compound, symmetry, case, theory, remark, highest phonon wavenumber at q = 0 (without LO–TO splitting) [cm^-1]
Ba3As2P4N8O6, P-1, -1.2% [001] uniaxial strain, PBEsol, without LO-TO splitting, 1151
AlGa2P3, P3m1, -, PBEsol, without LO-TO splitting, 459
AlLiRb2Cl6, Fm-3m, -, PBEsol, without LO-TO splitting, 351
LiVTe2, P63/mmc, +2% biaxial strain in the (0001) plane, HSE06, without LO-TO splitting, 336